Computed values

RhCu12Ga3 (space group P4/mmm); r2SCAN; bulk modulus: 160 GPa
Bi$_3$Fe$_5$O$_{12}$ (space group Ia-3d, #230); r2SCAN; elastic shear modulus: 56 GPa; Young's modulus of elasticity: 147 GPa
AsFeO$_{48}$Si$_{22}$ (space group P1, #1); r2SCAN; crystal density: 2.74 g cm⁻³; formation energy with respect to competing phases: 20 meV/atom; atomisation energy per atom: 6.30 eV per atom
AgBeLiS$_4$Si (space group I-4, #82); PBE0; calculated smallest direct gap: 4.84 eV; crystal density: 3.14 g cm⁻³; formation energy with respect to competing phases: 0 meV/atom